Within HSE06 ΔSCF on r2SCAN+rVV10 geometries, an F atom (bonded to Ta; F-Ta 1.88 Å; one of 3 alike) of intact adsorbed TaF5 on bare Si(100), with buckled dimers (p(2×2)) (coverage 0.85 per nm²) (remark: not checked against measurements; partly dissociated, with a bond stretched by over 18%; less sure, as electrons probably drifted into a level that the hole pulls down) is found to have a F 1s binding energy shift vs. Ta-bonded F in gaseous TaF5 (F–Ta bond length 1.84 Å) of -2.96 eV.